| compound | space group | case | theory | remark | result |
|---|---|---|---|---|---|
| amorphous InGaZnO4 with a surface OH density of 6.9 nm⁻² | - | band of the symmetric C-H stretch of CH3 bonded to C (one mode per cell) at the reacting site after the step O-H* + ZnEt2 → O-ZnEt* + C2H6, 1.2 nm² per periodic cell | r2SCAN+rVV10 | such values missed their lab check in r2SCAN+rVV10; one small patch, and a learned potential made the glass; noisy force constants; the product may have lower forms | band position (harmonic approximation) 2988 cm-1; anharmonic wavenumber estimated from a Morse potential 2855 cm-1; harmonic band position after H → D exchange 2146 cm-1 |
| Si(100)-(2×1), with one H on each dimer atom | - | band of the Si-Cl stretch of Cl bonded to Si (one mode per cell) at the reacting site after the step Si-H* + HfCl4 → Si-Cl* + HfHCl3, 1.2 nm² cell | r2SCAN+rVV10 | the product may have lower forms | band position (harmonic approximation) 523 cm-1 |
| amorphous SiO2 with 4.1 OH per nm² | - | band of the scissor of CH2 bonded to C and Si (one mode per cell) at the reacting site before the step O-H* + O-Si(nPr)Cl2* → (O)2Si(nPr)Cl* + HCl (earlier: Si(nPr)Cl3 binds at O-H and loses Cl as HCl), 1.5 nm² cell | rev-vdW-DF2 | such values missed their lab check in r2SCAN+rVV10; one small patch, and a learned potential made the glass | band position (harmonic approximation) 1379 cm-1 |
| HfO2 | No. 29 | pair made of a C-for-O substitution and a Mg-for-Hf substitution (CO–MgHf), charge +2, at a 3-fold site of O, C1 symmetry, local vibrational mode: the 3rd highest of 3 | HSE06 at r2SCAN's lattice | its lab check passed, but had no case like this; may lie within the host's longitudinal optical band | harmonic wavenumber ν̃ 820 cm-1 |
| (10-10) face of beta-Si3N4 carrying 4.5 NH2 sites and 4.5 NH sites per nm² | - | band of the scissor of NH2 bonded to Si (6 modes per cell) at the reacting site before the step N-H* + HfCl4 → N-HfCl3* + HCl, 1.3 nm² per periodic cell | r2SCAN+rVV10 | such values missed their lab check in r2SCAN+rVV10 | harmonic vibrational frequency (intensity-weighted average) 1582 cm-1; harmonic band position after H → D exchange 1179 cm-1 |
| bare Mo(110) | - | band of the symmetric Mo-N stretch of N bonded to two C and two Mo (mixed with the motion of the slab's own bonds; one mode per cell) at the reacting site before the step NMe2* → MeN=CH2* + H* (earlier: NMe2 is adsorbed alone), 1.1 nm² cell | GGA-PBEsol | such values missed their lab check in r2SCAN+rVV10 | band position (harmonic approximation) 319 cm-1 |